First-principles data

r²SCAN molecular dynamics gives one impact of a neutral 25 eV Ar atom on H-passivated Si(111) (one H per top Si) after 7.8 per nm² of H-to-Cl exchange (straight down the normal, aimed 1.72 Å off the Cl atom sitting 2.1 Å above the top and 1.72 Å off the Si atom at the top, slab at 0 K, at the point of strongest force on the projectile) (remark: one trajectory, not a mean) a total force on the impinging particle of 10.7 eV/Å, a distance between the projectile and the nearest Cl atom of 2.04 Å, a depth of the impinging particle referenced to the topmost atom of the host (positive downwards) of -2.87 Å and an E_kin of the projectile of 18.63 eV.

r²SCAN molecular dynamics gives one impact of a neutral 25 eV Ar atom on initially bare monoclinic HfO2(-111), after adding 5.3 HF per nm² (incidence along the surface normal, lateral distance 1.68 Å to the H atom 0.8 Å below the top and 1.51 Å to the O atom 1.7 Å below the top, slab temperature 0 K, at peak projectile force) (remark: one trajectory, not a mean) a total force on the impinging particle of 65.5 eV/Å, a distance between the projectile and the nearest Hf atom of 1.60 Å and a depth of the impinging particle referenced to the topmost atom of the host (positive downwards) of 1.05 Å.